Computed values

Q: What does r2SCAN+rVV10 give for the (013) face of orthorhombic MgSiAsP (I2₁2₁2₁, no. 24)?
A: The surface energy σ is 0.97 J/m^2.

Task: estimate the r²SCAN result for tetragonal Nb₄O₅ (P4₂/nmc, no. 137).
Answer: largest local moment 0.17 μ_B, saturation magnetic polarisation Js 0.00 T and FM stabilisation energy against the most favourable competing order -13 meV per magnetic atom